Simulation summary

Formula & Space group & System & Theory & Remark & Result \\
\hline
pavonite (AgBi$_{3}$S$_{5}$) & - & Sb dopant on a Bi site (SbBi) (site 1 of 3), 1 of 18 replaced & SevenNet-0 (machine-learned potential) & - & energy of substitution 0.36 eV \\
Hf$_{2}$ZrFe$_{4}$Ge$_{4}$ & No. 12 & neutral antisite Zr on the Hf sublattice (ZrHf), 33-atom supercell, referenced to the pure elements & DFT-PBEsol & - & defect formation enthalpy ΔH$_{f}$ -0.23 eV \\
ICl & Cmcm & Se substituting for I, 1 in 16 & optPBE-vdW & - & total magnetic moment per cell 0.999 μ_B; largest on-site spin moment 0.481 μ_B \\
Hf$_{4}$In$_{2}$BN & No. 164 & Si dopant on an In site (SiIn), 1 of 8 replaced & DFT-PBEsol & - & D(E) averaged from about 0.4 eV below to about 0.4 eV above E$_{F}$ 0.391 states/eV per atom \\
RhPtGa$_{4}$ & No. 123 & - & DFT-r2SCAN & doubtful & D(E) averaged from about 0.4 eV below to about 0.4 eV above E$_{F}$ 0.436 states/eV per atom \\
AuCu$_{5}$AgIn$_{2}$ & No. 8 & - & DFT-r2SCAN & - & D(E) averaged from about 0.4 eV below to about 0.4 eV above E$_{F}$ 0.280 states/eV per atom; isotropic shear modulus μ (Hill approximation) 30.61 GPa; E$_{VRH}$ 84.88 GPa; ΔH$_{mix}$ relative to AuAg$_{6}$In$_{2}$ (C2/m) and AuCu$_{6}$In$_{2}$ (C2/m) 29.37 meV atom⁻¹; Poisson's ratio (Voigt–Reuss–Hill average) 0.386; longitudinal wave velocity of the polycrystalline aggregate 3.961 km s⁻¹ \\
FePt4Pd & P4/mmm & - & DFT (LDA) & - & net spin moment 0.55 μB/atom \\
Fe3Co2PtNi6 & P3m1 & - & DFT-HSE06 & doubtful: the cell isn't fully relaxed & D(E) averaged from about 0.4 eV below to about 0.4 eV above E$_{F}$ 0.372 states/eV per atom; spin polarisation near the Fermi level -38.42 %; largest on-site spin moment 3.416 μ_B \\
Mg$_{5}$Rh$_{2}$Pt & No. 55 & neutral Mg vacancy (VMg) (13-fold site), calculated in a cell of 32 atoms & DFT-r2SCAN & - & D(E) averaged from about 0.4 eV below to about 0.4 eV above E$_{F}$ 0.348 states/eV per atom \\
CrCo$_{5}$ & No. 12 & - & DFT-PBEsol & doubtful & longitudinal wave velocity of the polycrystalline aggregate 6.545 km s⁻¹; speed of sound (shear waves, polycrystal) 3.782 km s⁻¹; θ$_{D}$ from the mean sound velocity 574.4 K \\
HCuTlSeO$_{5}$ & No. 11 & Pb dopant on a Tl site (PbTl), 1 of 4 replaced & HISS & not the ground state; doubtful & calculated largest gap near E$_{F}$ 2.839 eV \\
AgSn$_{4}$Sb$_{5}$ & No. 139 & neutral antisite Ag on the Sn sublattice (AgSn) (site 1 of 2), 50-atom supercell, referenced to the pure elements & DFT-HSE06 & doubtful: it includes the strain energy of another functional's geometry & defect formation enthalpy ΔH$_{f}$ 0.23 eV \\
KScSeS & C2/m & - & DFT-PBEsol & - & direction-averaged hole mass m$_{h}$ (harmonic mean) 0.399 mₑ; isotropic shear modulus μ (Hill approximation) 30.07 GPa; E$_{VRH}$ 74.54 GPa; frequency of the highest optical mode at Γ in the computed cell 306.4 1/cm; Poisson's ratio (Voigt–Reuss–Hill average) 0.239; longitudinal wave velocity of the polycrystalline aggregate 5.076 km s⁻¹ \\
HfTaSn$_{2}$S$_{8}$ & No. 12 & Ge dopant on a Sn site (GeSn), 1 of 4 replaced & r2SCAN+D3(BJ) & - & lattice constant a 24.29 Å; b lattice parameter 3.540 Å; lattice constant c 6.152 Å; average nearest-neighbor distance at the 6-coordinate dopant site 2.436 Å; relative change in volume per atom -1.993 % \\
Sb$_{2}$Se$_{2}$Te & No. 160 & Ni dopant on a Sb site (NiSb) (next to 3 Se and 3 Te), 1 of 14 replaced & DFT (LDA) & doubtful: it includes the strain energy of another functional's geometry & energy of substitution 1.23 eV \\
Hf$_{2}$ZrSiC$_{4}$ & No. 156 & (11$\bar{2}$0) facet, 5.2 Å thick & DFT-HSE06 & - & electron affinity 2.78 eV \\